Simulation summary

r2SCAN on r2SCAN+rVV10 geometries gives an N atom (in C6H18N3Sn; bonded to 2 C and Sn; one of 2 alike) of the adsorbed product of the step N-H* + Sn(NMe2)4 → N-Sn(NMe2)3* + HNMe2 on NH2/H-terminated AlN(10-10) (one NH2 on each top-layer Al, one H on each top-layer N) (1.08 nm⁻² coverage) (remark: the product may have lower forms) a ground-state q_Bader(N) of -1.27 e, a N Bader charge (core-hole state, incl. hole charge) of -1.20 e, a number of electrons gained by the adsorbate on core-hole formation from Bader analysis, which overestimates the charge transfer of 0.17 and a range of initial-state N 1s core-level shifts among like atoms (max − min) of 0.27 eV.